Simulation summary

Formula & Symmetry & Functional & Enthalpy of formation [eV per atom] & experiment \\
\hline
MnGeAs2 & I-42d & r2SCAN+D4 & -0.20 & - \\
OsO2 & P42/mnm & HSE06 hybrid DFT & -0.91 & formation enthalpy = -70.4 kcal/mol (298 K) \\